Calculated properties

When SnHgSe2 (Cm) is calculated with WC, the DOS within ~0.2 eV of E_F is 0.229 states/eV per atom and the mean Fermi speed is 5.509 10⁵ m/s.

We ran LDA on Bi (bismuth) (Pnma) (6 GPa) (remark: doubtful) and found that its DOS within ~0.2 eV of E_F is 0.492 states/eV per atom and its mean Fermi speed is 11.46 10⁵ m/s.

When SrCu3Al2 (P6/mmm) is calculated with HSE, the DOS within ~0.2 eV of E_F is 0.387 states/eV per atom.

We ran revTPSS on TaRhCu2Ni2 (Imm2) and found that its DOS within ~0.2 eV of E_F is 0.675 states/eV per atom.

We ran HSE on Fe3GaN (Cmcm) (+1% biaxial strain in the (001) plane) and found that its DOS within ~0.2 eV of E_F is 0.222 states/eV per atom, its spin polarization P close to the Fermi level is -14.68 % and its largest atomic spin magnetic moment is 3.254 μ_B.

We ran WC on Al2Cu (P-3m1) and found that its DOS within ~0.2 eV of E_F is 0.309 states/eV per atom.

When LaAgSbF (P4/nmm) (-3% uniaxial strain along [001], other dimensions held) is calculated with GGA-PBEsol, the DOS within ~0.2 eV of E_F is 0.036 states/eV per atom, the energy relative to the unstrained structure is 5.752 meV atom⁻¹ and the uniaxial normal stress (compression negative) is -2.834 GPa.

When HfFePtSi2 (I-4m2) (lattice fixed to that of HfFeNiSi2) is calculated with LDA, the DOS within ~0.2 eV of E_F is 0.392 states/eV per atom.

When Pd2Co3In2 (C2/m) is calculated with PBEsol+SOC, the DOS within ~0.2 eV of E_F is 0.996 states/eV per atom, the largest atomic spin magnetic moment is 1.538 μ_B and the largest absolute orbital contribution to an atom's magnetic moment is 0.110 μ_B.

We ran PBEsol+SOC on CeIrAl4Si2 (P4/mmm) (remark: doubtful: the average over energy may be far from the value at the Fermi level itself, and can even change the other way) and found that its DOS within ~0.2 eV of E_F is 1.012 states/eV per atom.

When EuSrTi2O6 (I-42m) (+1.5% isotropic strain within the (001) plane) is calculated with LDA, the DOS within ~0.2 eV of E_F is 1.038 states/eV per atom, the spin polarization P close to the Fermi level is 87.54 % and the largest atomic spin magnetic moment is 6.531 μ_B.

When CoFe (Pm-3m) is measured, the ordered moment is 2.9 μB (for Fe). We ran HSE on B2 CoFe and found that its DOS within ~0.2 eV of E_F is 0.160 states/eV per atom, its spin polarization P close to the Fermi level is 46.68 % and its largest atomic spin magnetic moment is 3.288 μ_B.